First-principles data

Calculations on a substitutional vanadium impurity at the cadmium site in wurtz-stannite Ag2CdSiS4 (1 in 4) with r²SCAN+rVV10 (remark: doubtful: it includes the strain energy of another functional's geometry) yield a substitution energy of 0.1 eV.
Calculations on a film, in (110) orientation, of Cs2TlMnCl6 (about 8 Å thick (on the ordered crystal's own axes), with Br for the outermost Cl) with r2SCAN meta-GGA yield a workfunction of 5.8 eV.